Computed values

Within rev-vdW-DF2//r2SCAN+rVV10, the reaction N(g) → N(surface) on reconstructed clean C54-TiSi$_2$(001) after adsorption of 5.1 N per nm² (1.57 nm² cell) (remark: not checked against measurements; a rebuilt layer, which a real surface needn't reach) is found to have an average reaction energy from zero to this coverage of -6.70 eV.
The reaction La-O + H2 → La-H + H-O of one molecule with one La-O bond in LaAlO$_3$ in the amorphous state (at one 2.64 Å bond picked as typical, with the attacked La bonded to 7 O, and the leaving O to 2 Al and 1 La at angles of 92° and 113° to the bond) was studied in r2SCAN+rVV10 (remark: a learned potential made the glass; other bonds change too; the attacked bond doesn't fully break), where its change in zero-point energy from the isolated gas molecule and empty glass to the transition state equals 0.14 eV and its ΔE$_{ZPE}$ for the reaction (starting from the free gas and the empty glass) equals 0.24 eV.